DFT results

We ran DFT (PBEsol) on AlInS₄Sc₈Se₂ (space group C2/m) and found that its cell volume per atom is 19.0 A^3/atom. We ran PET-OMAD-S (machine-learned potential) on the (11-20) surface plane of HfIr₂Sc₂ (space group P-3m1) (slab thickness = 4.5 Å) and found that its surface energy γ is 1.63 J m-2. When the point defect Hg_{Ag} (site 2 of 2) in Ag₃O₈PdSc₃ (space group C2/m) (1 of 6 replaced) is calculated with r2SCAN meta-GGA, the net spin magnetization integrated over the cell is 1 Bohr magnetons and the maximum local spin moment is 0.317 Bohr magnetons. When a (11-20) slab of C₄VWZr₂ (t ≈ 8 Å, outermost Zr atoms replaced with Hf) is calculated with HSE12s, the average DOS within approximately ±0.2 eV of the Fermi level is 0.264 states/eV per atom. We ran HSE06 hybrid DFT on a neutral Nb-on-Pt antisite (next to 2 Nb and 10 Pt) in NbPt7 (space group C2/m) (32-atom cell, Pt-rich) (remark: doubtful: it includes the strain energy of another functional's geometry) and found that its formation energy E_f is 2.23 eV. We ran r2SCAN+D3(BJ) on MgLa2Zn3Al4 (space group P-4m2) and found that its average DOS within approximately ±0.4 eV of the Fermi level is 0.312 states/eV per atom. We ran DFT (PBEsol) on the (001) surface of GaAlCl4 (space group P21/c) (9.4 Å film) and found that its calculated minimum direct energy gap is 4.385 eV. When the (10-10) surface of Pt7Au2 (space group P-31m) (8.4 Å film) is calculated with PET-OMAD-S (machine-learned potential), the surface energy γ is 1.83 J m-2. We ran r2SCAN meta-GGA on As substituting for Ge (4-fold site) in Y2Pd4GaGe3 (space group C222) (1 in 9) and found that its substitution energy is 0.01 eV. When the (11-20) surface plane of AlIn₃N₃P (space group P3m1) (slab thickness = 8.9 Å) is calculated with DFT (PBEsol), the E_vac − E_CBM is 4.55 eV. We ran AM05 on MnMoNb₂V₄ (space group Cmmm) and found that its average DOS within approximately ±0.4 eV of the Fermi level is 1.043 states/eV per atom. We ran DFT (PBEsol) on Ag₂As₂Cs₃K (space group Pm) and found that its heat of formation is -0.36 eV/atom. When the neutral point defect C_{Si} in CGe₃Si (space group C2/m) (30-site supercell) is calculated with r2SCAN meta-GGA, the average DOS within approximately ±0.4 eV of the Fermi level is 0.060 states/eV per atom. We ran HSE06 hybrid DFT on V substituting for Ta (17-fold site) in Ta5Si3N (space group P63/mcm) (10% V) and found that its average DOS within approximately ±0.4 eV of the Fermi level is 0.296 states/eV per atom. When a nanosheet of ClOV (space group Pmmn) (1 ML) is calculated with r2SCAN+D3(BJ), the E_vac − E_CBM is 5.54 eV. When the point defect P_{S} (site 1 of 3) in Ba₂S₄Te (space group P2₁/m) (1 of 16 replaced) is calculated with DFT-LDA, the net spin magnetization integrated over the cell is 0.990 Bohr magnetons and the maximum local spin moment is 0.467 Bohr magnetons. When YRu4P2 (space group P42/mnm) is calculated with PET-MAD-S 1.6 (machine-learned potential), the cell volume per atom is 15.0 A^3/atom. We ran r2SCAN meta-GGA on TlCuF3 (space group I4/mcm) and found that its unit-cell parameter a is 6.023 angstrom and its unit cell dimension c is 7.847 angstrom. In experiments on TlCuF3 (I4/mcm), a = 6.083, c = 7.866 Å (tetragonal distorted perovskite). When the neutral point defect V_{Fe} in Al₃FeSi₂ (space group I4cm) (24-site supercell) is calculated with DFT (PBEsol), the average DOS within approximately ±0.4 eV of the Fermi level is 0.344 states/eV per atom. When the (100) surface plane of Cu₂GaGeLa (space group P4/nmm) (slab thickness = 4.2 Å) is calculated with r2SCAN meta-GGA, the surface energy γ is 1.34 J m-2. We ran DFT (PBEsol) on CuPt₂Ti (space group P4/mmm) (remark: without LO-TO splitting) and found that its highest phonon wavenumber at q = 0 (without LO–TO splitting) is 264 cm⁻¹. We ran HSE06+D3 on a nanosheet of GaS₂ (space group P-1) (1 ML) and found that its mean NN distance is 2.204 angstrom, its thickness d from the bottommost to the topmost atom is 2.776 angstrom, its unit-cell parameter a is 3.666 angstrom and its length of lattice vector b is 7.464 angstrom. We ran SevenNet-l3i5 (machine-learned potential) on CuMg₇Pb₄ (space group Fd-3m) (long dopant–dopant distance) and found that its pair binding energy (negative = bound) is 0.265 eV. We ran r2SCAN meta-GGA on a neutral Br vacancy (site 1 of 3) in Li3Tl2Br5 (space group C2/m) (30-atom cell) and found that its net spin magnetization integrated over the cell is 1 Bohr magnetons and its maximum local spin moment is 0.065 Bohr magnetons. When the neutral point defect Cu_{Zr} in Al₃Cu₂NiZr₃ (space group P31m) (27-atom supercell, elemental reference states) is calculated with DFT-LDA (remark: doubtful: it includes the strain energy of another functional's geometry), the formation energy E_f is 2.51 eV. We ran HSE06 hybrid DFT on the (100) surface plane of PbFCl-type ClOTb (slab thickness = 3.9 Å) and found that its E_vac − E_CBM is 1.80 eV. When a (001) film of VPt3 (about 9 Å thick ({0001} on the underlying hexagonal axes), with Ni for the outermost Pt) is calculated with DFT (PBEsol), the WF is 4.77 eV. When Au₃Bi₃In₂ (space group Pmmm) is calculated with OFR2, the average DOS within approximately ±0.4 eV of the Fermi level is 0.451 states/eV per atom. When a (001) film of Ti5MoMn6 (about 12 Å thick ({110} on the underlying cubic axes), with Zr for the outermost Ti) is calculated with DFT (PBEsol), the total magnetic moment per atom is 0.40 μ_B/atom. When the (10-10) surface of MgCd2Zn3S6 (space group P31m) (17.6 Å film) is calculated with HSE06 hybrid DFT, the VBM depth below vacuum is 6.78 eV. We ran r2SCAN meta-GGA on a neutral In-on-As antisite in In3PAsSb (space group P-4m2) (24-atom cell, from the pure elements) (remark: doubtful) and found that its formation energy E_f is 2.02 eV. When the (001) surface of Rb (space group I4/mmm) (16.0 Å film) is calculated with HSE06 hybrid DFT, the calculated energy band gap is 0.00 eV. Experiment gives bulk Rb (Im-3m) a band gap of 0 eV (a metal, no gap).